First-principles data

- amorphous Ga-Zn oxide (Ga:Zn = 1:5), O atom (bonded to 4 Zn at 1.95 to 2.01 Å), defect-free, quenched sample 6: HSE06 on r2SCAN geometries (remark: such values missed their lab check; a learned potential made the glass) ¹⁷O quadrupolar coupling constant C_Q 2.21 MHz
- CH3OH* to CH3* + OH* conversion on a cymene-precovered Ru(10-15) surface (0.6 cymene per nm²), 1.69 nm² cell, cymene: p-cymene: harmonic transition-state theory on r2SCAN+rVV10//rev-vdW-DF2 (remark: the same calculation in rev-vdW-DF2 missed its lab check on clean surfaces' barriers; the search may have missed a lower arrangement of the layer) base-10 logarithm of the forward reaction rate constant in s⁻¹ at 200 °C -2.9, base-10 logarithm of the forward reaction rate constant in s⁻¹ at 300 °C 0.0, base-10 logarithm of the forward reaction rate constant in s⁻¹ at 400 °C 2.1, log10 of the site-normalized backward rate constant in s⁻¹ at unit coverages, 300 °C -14.4, decadic logarithm of the reactive sticking coefficient at 300 °C in the absence of blocking by the layer -7.3
- bare TiN(100), surface Ti atom (bonded to 5 N, and to N of the adsorbate; level with the adsorbate-free surface's top heavy atom; one of 4 alike) beside the adsorbed product of the step Sn(NMe2)4 → Sn(NMe2)3* + NMe2*, coverage 0.86 per nm²: PBEsol ΔSCF on r2SCAN+rVV10 geometries (remark: its lab check passed, but had no case like this; the product may have lower forms) Ti 2p3/2 binding energy shift relative to the substrate peak 0.26 eV
- hydroxylated m-HfO2(001) surface at a bridging OH coverage of 7.6 nm⁻², band of the O-H stretch of hydrogen-bonded OH bonded to two Hf (the highest in wavenumber of 3 such; one mode per cell) at the reacting site before the step O-H* + (O)2HfCl2* → (O)3HfCl* + HCl (earlier: HfCl4 binds at O-H and loses Cl as HCl, then the grafted group loses Cl as HCl to another O-H; one surface proton had also moved), cell area 1.1 nm²: PBEsol mean bond length ⟨r⟩ of the stretching bonds 1.009 Å
- rutile stannic oxide (P42/mnm), S atom occupying an O lattice site, spin-polarized, total moment 0 μB at charge state +6 and 1 μB at charge state +5, not the lowest-energy structure but a metastable one at charge state +5: r2SCAN (remark: it has rearranged away from the named sites; one charge is never the lowest (negative U); the same atoms are lower as another defect; an unsure charge correction; such values missed their lab check) relaxation energy in charge state +6, from the equilibrium geometry of charge state +5 2.24 eV, electron–phonon coupling strength (Huang–Rhys factor) in charge state +6, from the geometry of charge state +5 40, effective phonon energy at charge +6, +6/+5 configuration coordinate 54 meV, effective phonon energy at charge +5, +6/+5 configuration coordinate 23 meV
- perovskite SrZrO3 with 1 In for Zr and 1 interstitial H in 8 formula units, lowest arrangement found, stress-free, space group P1: DD-PBE0 on r2SCAN+rVV10 geometries (remark: not checked against measurements) calculated Eg 5.58 eV
- O vacancy near the interface of nitrided SiO2 on 4H-SiC(11-20), distance to interface 1 = 4.6 Å, in a-SiO2, Si coordination number 2: TASK (remark: one site in one model; one charge is only metastable; the same calculation in HSE06 missed its lab check) +2/0 trap level above the valence band edge of 4H-SiC -0.72 eV, +1/0 trap level above the valence band edge of 4H-SiC -1.87 eV
- amorphous In2O3, O atom (bonded to 3 In at 2.04 to 2.16 Å), defect-free, quenched sample 5: r2SCAN (remark: such values missed their lab check; a learned potential made the glass) ¹⁷O quadrupolar coupling constant C_Q 1.85 MHz, ηQ 0.25
- germanium monotelluride (GeTe) (R3m), polar rhombohedral structure, in compression along [0001], other stresses relaxed: r2SCAN relative volume change at 0.8% compressive strain -0.6 %, relative volume change at 2% compressive strain -1.4 %, relative volume change at 4% compressive strain -2.7 %, relative volume change at 6% compressive strain -4.0 %
- bare w-ZnO(10-10), Mo atom (in ClMoO2; bonded to 2 O and Cl, and to 2 O of the surface) of reacted MoO2Cl2 (split into ClMoO2 (on O and Zn) and Cl (on Zn)), surface concentration Γ = 0.75 nm⁻²: PBEsol ΔSCF on r2SCAN+rVV10 geometries (remark: its lab check passed, but had no case like this; its calibration, in a metal, may not carry over; other products may be lower; less sure, as electrons probably drifted into a level that the hole pulls down; functionals disagree widely; less sure for a transition metal in a compound) Mo 3d5/2 BE (vs. E_vac of the adsorbate-free surface, one-point calibration to experiment) 236.68 eV
- the reaction AlH(CH3)* → Al(CH3)* + H* on Al-terminated NiAl(100): harmonic transition-state theory on r2SCAN+rVV10//rev-vdW-DF2 (remark: the same calculation in rev-vdW-DF2 missed its lab check on barriers) base-10 logarithm of the forward reaction rate constant in s⁻¹ at 200 °C 8.7, base-10 logarithm of the forward reaction rate constant in s⁻¹ at 300 °C 9.5, base-10 logarithm of the forward reaction rate constant in s⁻¹ at 400 °C 10.1, log10 of the site-normalized backward rate constant in s⁻¹ at unit coverages, 300 °C 7.1
- amorphous In-Ga-Zn oxide (In:Ga:Zn = 3:1:1), O atom (bonded to 3 In and 1 Ga; 2.57 Å from the defect) at interstitial H (charge -1; as H on metal; nearest metals In at 1.8 Å, In at 2.3 Å, In at 2.7 Å, In at 3.0 Å and Ga at 3.2 Å): r2SCAN (remark: such values missed their lab check; a learned potential made the glass; usually not the lowest form at this charge) ¹⁷O quadrupolar coupling constant C_Q -3.34 MHz, ηQ 0.16
- Fe-doped 2H-WSe2 (P63/mmc) with 4.17% of W sites substituted (6.7×10²⁰ cm⁻³), layered bulk crystal, neutral dopants repeated periodically, lattice constants of the undoped crystal (r2SCAN+rVV10), site symmetry -6m2, SOC excluded: LAK on r2SCAN+rVV10 geometries (remark: not checked against measurements; another form is close in energy, and other methods may prefer it; the valence band edge is ill-defined) mean energy of the second-lowest minority-spin Fe d level in the conduction band above the valence band edge 2.12 eV, lower edge of the second-lowest minority-spin Fe d band in the conduction band relative to the VBM 2.02 eV, top of the second-lowest minority-spin Fe d level in the conduction band above the valence band edge 2.16 eV, occupation of the second-lowest minority-spin Fe d level in the CB 0.0 %, localisation on Fe of the next-to-lowest minority-spin Fe d level in the conduction band 57 %
- amorphous Si2N2O surface with 1.7 NH2/nm², 3.4 OH/nm² and 3.4 NH/nm², etch step (*N)(*O)2SiF + HF(g) + HF(g) → (*N)(*O)SiF2 + *OH + HF(g) (HF breaking the Si-O back bond, with a second HF as the proton's relay), Si bound before reaction to one F (1.59 Å), two O (1.62 and 1.62 Å) and one N (1.70 Å), of which the 1.62 Å bond breaks, 1.18 nm² in-plane cell: HSE06-D3(BJ)//r2SCAN+rVV10 (remark: one patch of a glass that a learned potential made; one site of one small amorphous model; the surface is metastable, as it has a lower form) calculated electronic gap of the starting thin slab model, counting surface states 5.27 eV, vacuum-aligned HOMO level of the starting slab -6.69 eV, E_LUMO (slab, before reaction, vs. vacuum) -1.42 eV, calculated thin-slab band gap including surface states at the transition state 5.34 eV
- process MoCl5(NiPr2)(g) + e⁻ → MoCl5(g) + NiPr2⁺(g, rearranged) + 2e⁻: PBE0-D3(BJ)//ωB97X-D3(BJ) (remark: not checked against measurements) 0 K thermochemical threshold energy 5.73 eV
- gaseous SeBr2, name: selenium dibromide: G0W0@ωB97X-D3(BJ)//ωB97X-D3(BJ) (remark: not checked against measurements) negative of the energy of occupied level 7 relative to vacuum, counted from the highest, degenerate levels grouped 21.1 eV, negative of the energy of occupied level 8 relative to vacuum, counted from the highest, degenerate levels grouped 24.7 eV, negative of the energy of occupied level 9 relative to vacuum, counted from the highest, degenerate levels grouped 26.0 eV